When the 197Au Mössbauer spectrum of BaMg2AuGe (I4mm) is calculated with r2SCAN, the QS(Au) is -2.01 mm/s, the principal component of the electric field gradient at the gold site is -18.9 ×10²¹ V/m² and the gold electric field gradient (EFG) asymmetry parameter is 0.00.

When p-type transport in As2Se2S (R3m) is calculated with r²SCAN + spin-orbit coupling (remark: The undoped crystal's own electrons and holes change the coefficient by 10 μV/K or more up to 10¹⁸ per cm³ at 600 K and up to 10¹⁹ at 900 K, and the second set's often at heavier doping and lower temperature too. Those values hang on the gap, and on giving electrons and holes the same relaxation time. r2SCAN usually makes a gap too narrow. HSE06 gives these bands a gap of 0.97 eV), the Seebeck coefficient at 900 K and a carrier concentration of 1e+18 cm⁻³ is 8 μV/K.

When the PbS(100)/SrTiO3(100) heterointerface is calculated with r²SCAN+rVV10 with HSE06 band edges (remark: this method missed its lab check), the conduction band step from SrTiO3 to PbS is -0.56 eV.

We ran HSE06 on CoCdTeO6 (P-31c) and found that its calculated VBM–CBM gap is 2.7 eV.